## tetragonal BeSe (#136), +2% strain applied along the [001] axis
PBEsol results
lowest optical phonon at the zone centre (negative if imaginary): 36.08 cm⁻¹
mean lattice thermal conductivity at 300 K: 37.52 W/(m K)
lattice thermal conductivity across the c axis at 300 K: 30.76 W/(m K)
lattice thermal conductivity along the c axis at 300 K: 51.05 W/(m K)
mean lattice thermal conductivity at 300 K with a single isotope of each element: 49.55 W/(m K)

## W5Mo4 (I4/mmm), at 2.5 GPa
EAM (force field) results
volume: 15.7 Å³/atom